Calculated properties

* Ir (Fm-3m), free-standing [111] nanowire (d = 0.44 nm), 7 atoms per period: r2SCAN (remark: magnetic here, unlike the bulk, perhaps spuriously; another spin state competes) smeared DOS at EF (Fermi level inside the gap) 0.201 states/(eV atom)